Calculated properties

CuAu-ordered GaAlN2 (space group P-4m2, no. 115), +2.25% shear deformation between [100] and [001] / HSEsol / calculated VBM–CBM gap: 4.09 eV
HfGeP (space group P4/nmm, no. 129) / revTPSS / calculated VBM–CBM gap: 0.00 eV
Li3Tl (space group Fm-3m, no. 225), +1% isotropic strain within the (111) plane / HSE06 / calculated VBM–CBM gap: 0.00 eV
TiCo3Ga4 (space group P4/mmm, no. 123), keeping the MnCo3Ga4 lattice / HSE06 / calculated VBM–CBM gap: 0.00 eV
CaIn2Te4 (space group I4/m) / M08-HX / calculated VBM–CBM gap: 3.85 eV
SiC (space group P42/mnm), -3% uniaxial strain along [100] / PBE0 / calculated VBM–CBM gap: 3.66 eV [lab value: unstrained SiC (phase not stated): band gap = 2.86 eV (298 K, one of two polymorphs)]
RbK3Zn2As2H2 (space group Pm), -3.6% uniaxial strain along [001] / M06-SX / calculated VBM–CBM gap: 2.34 eV
Ga3AlP2As2 (space group P3m1, no. 156), uniaxially strained by +0.8% along [1-100] / r2SCAN50 / calculated VBM–CBM gap: 4.05 eV